DFT results

* K2PdBrCl3 in Amm2: GGA-PBEsol mean nearest-neighbour distance of Cl 2.298 Å
* TiBr$_2$Cl$_2$ in P2: PBE+D3(BJ) mean nearest-neighbour distance of Cl 2.282 Å, mean nearest-neighbour distance of Br 2.427 Å
* Cs$_4$SnGeI$_{11}$Cl in Cm: r²SCAN mean nearest-neighbour distance of Cl 2.320 Å, mean nearest-neighbour distance of I 2.832 Å
* ZrBr$_2$Cl$_2$ in P2: PBE+D3(BJ) mean nearest-neighbour distance of Cl 2.415 Å, mean nearest-neighbour distance of Br 2.562 Å
* TiBr$_3$Cl in P2: PBE+D3(BJ) mean nearest-neighbour distance of Cl 2.370 Å, mean nearest-neighbour distance of Br 2.404 Å